orthorhombic Ba5Pt2AlO11 (barium platinum aluminum oxide) (space group Pnma) by r2SCAN -> formation energy -2.32 eV per atom
tetragonal Sr-Pd-Pt-Ga compound Sr2Pd3PtGa4 (space group P-4m2) by r2SCAN -> formation energy -0.79 eV per atom
C10H8O3 (space group P-1) by r2SCAN+rVV10 -> formation energy -0.25 eV per atom
monoclinic Sr3CaPa2N6 (strontium calcium protactinium nitride) (space group C2/m) by r2SCAN -> formation energy -1.51 eV per atom